| Formula | Symmetry | Theory | Remark | Result |
|---|---|---|---|---|
| half-Heusler ScPtSb | - | r2SCAN meta-GGA | - | mean longitudinal polar phonon 24 meV |
| CaCuAsO4 | Imma | r2SCAN + SOC | - | undoped Seebeck coefficient with scattering by density of states (900 K) -926 μV/K |
| YbMg2Sb2 | P-3m1 | r2SCAN + SOC | The undoped crystal's own electrons and holes change the coefficient by 10 μV/K or more up to 10²¹ per cm³ at 300 K, up to 10²¹ at 600 K and up to 10²¹ at 900 K, and the second set's often at heavier doping and lower temperature too. Those values, of which some even have their sign reversed, hang on the overlap, and on giving electrons and holes the same relaxation time. r2SCAN can close a real gap. HSE06 gives these bands a gap of 0.65 eV; The holes are so heavy that they may hop rather than move in bands, which the calculation assumes | undoped conductivity over relaxation time (300 K) 33 ×10¹⁸ per Ω m s; undoped conductivity over relaxation time (600 K) 62 ×10¹⁸ per Ω m s; undoped conductivity over relaxation time (900 K) 90 ×10¹⁸ per Ω m s |
| TlDyTe2 | R-3m | r2SCAN+rVV10 | - | rms displacement along one axis at 0 K (Tl) 0.045 Å; rms displacement along one axis at 0 K (Dy) 0.037 Å; rms displacement along one axis at 0 K (Te) 0.040 Å |